Calculated properties

Sc2S (P63mc), N substituting for S, 1 in 8 | r²SCAN | lattice parameter a: 3.531 Å | lattice constant c: 11.23 Å | average distance from the impurity site to the 6 nearest atoms: 2.264 Å | volume change per atom: -2.345 %
Mn3FePt2Ni6 (Pmm2) | GGA-PBEsol | lattice parameter a: 3.570 Å | unit-cell edge length b: 5.125 Å | lattice constant c: 7.753 Å